First-principles data

orthorhombic In1 Sb1 (Cmcm, #63) | BEEF-vdW | density of electronic states g(E) within roughly 0.4 eV on either side of the Fermi level 0.415 states/eV per atom
monoclinic O6 Ru1 Sr2 Zn1 (C2/m, #12) | r2SCAN | formation enthalpy -2.1 eV per atom